| Crystal | Space group | System | Functional | Remark | Result |
|---|---|---|---|---|---|
| rhombohedral NaLaIn2I6 | R3 | - | DFT (PBEsol) | - | formation enthalpy -1.18 eV atom⁻¹ |
| HfTi3V8N4 | I4mm | - | PET-OMat-S (machine-learned potential) | - | atomic volume 12.1 Å³ per atom |
| orthorhombic Cu2InBSe4 | Ama2 | - | PET-OMat-S (machine-learned potential) | - | bulk modulus B_0 63 GPa |
| WTa2Al8 | C2/m | -1% uniaxial strain along [001] | DFT (r2SCAN) | - | atomic volume 15.4 Å³ per atom |
| tetragonal Ag6TaNbS8 | P-4m2 | - | hybrid DFT (HSE06) | - | computed bandgap energy 2.69 eV |
| orthorhombic CuAgC4N6 | Amm2 | under biaxial strain of +2% in the (001) plane, other dimensions fixed | DFT (r2SCAN) | doubtful | m_h* (harmonic average over directions) 4.671 m_0 |
| orthorhombic RbNa2Bi | Cmcm | - | DFT (PBEsol) | - | ρ_calc 3.526 g/cm^3; average nearest-neighbor distance ⟨d_NN⟩ 3.326 angstrom; lattice parameter a 5.404 angstrom; b 13.13 angstrom; cell length c 9.036 angstrom; minimum nearest-neighbour distance for Bi 3.206 angstrom |
| monoclinic C2H12B2N2 | P21/c | - | hybrid DFT (HSE06) | - | computed bandgap energy 7.61 eV |
| monoclinic V3Co7 | C2/m | biaxially strained by -0.5% in the (100) plane | DFT (r2SCAN) | - | average DOS within approximately ±0.2 eV of the Fermi level 0.864 states/eV per atom; strain energy E_s 0.844 meV atom⁻¹; mean in-plane stress (negative in compression) -2.525 GPa |
| tetragonal Al7NP6 | I-4m2 | - | DFT (r2SCAN) | - | formation enthalpy -0.76 eV atom⁻¹ |
| hexagonal LuAgSi | P-62m | applied [1-100]–[11-20] shear of +2.25% | DFT (r2SCAN) | - | average nearest-neighbor distance ⟨d_NN⟩ 2.714 angstrom; distance from silver to the closest atom in its first coordination shell 2.608 angstrom; d_max from Ag to its first coordination shell 3.280 angstrom |
| tetragonal V4Ta5 | I4/mmm | - | GAM | doubtful: it includes the strain energy of another functional's geometry | formation enthalpy 0.04 eV atom⁻¹ |
| Cu2GaAlS4 | P1 | - | WC | doubtful: it includes the strain energy of another functional's geometry | energy relative to the ordered I-42m structure 40.01 meV atom⁻¹ |
| TiAl7 | Fm-3m | +2% biaxial strain in the (001) plane | DFT (LDA) | - | average DOS within approximately ±0.2 eV of the Fermi level 0.657 states/eV per atom; strain energy E_s 5.844 meV atom⁻¹; mean in-plane stress (negative in compression) 2.927 GPa |
| BaSbAs | P21/m | -0.5% uniaxial strain along [001] | DFT (PBEsol) | - | atomic volume 31.1 Å³ per atom |
| Cd2ZnS2Se | P3m1 | at 3 GPa | GW (G₀W₀@LDA) | - | computed bandgap energy 1.19 eV |
| monoclinic ordered Si2.5Sn1.5C | Cm | - | DFT (r2SCAN) | - | atomic volume 18.8 Å³ per atom |
| CaTeF6 | C2/m | - | MS1 | doubtful: it includes the strain energy of another functional's geometry | formation enthalpy -2.72 eV atom⁻¹ |
| triclinic Ge8H24N6NiO4 | P-1 | - | rVV10 | - | bulk modulus B_0 11 GPa |
| triclinic ordered Zr0.5Ti1.5B | P-1 | - | DFT (r2SCAN) | - | ρ_calc 5.079 g/cm^3; average nearest-neighbor distance ⟨d_NN⟩ 2.189 angstrom; lattice parameter a 5.527 angstrom; b 5.527 angstrom; cell length c 6.225 angstrom |
| D019 WCo3 | P63/mmc | +1.2% biaxial strain in the (0001) plane | DFT (r2SCAN) | - | average DOS within approximately ±0.2 eV of the Fermi level 0.597 states/eV per atom; spin polarization near the Fermi level 21.22 %; maximum local spin moment 0.737 μ_B |
| monoclinic HfPoSe4 | P2/m | - | hybrid DFT (HSE06) | - | computed bandgap energy 1.70 eV |
| Cd2Zn4S5Te | P3 | - | GW (G₀W₀@HSE06) | - | computed minimum direct band gap 3.073 eV |
| TiTcPtAl | F-43m | - | MS2 | - | m_h* (harmonic average over directions) 0.190 m_0 |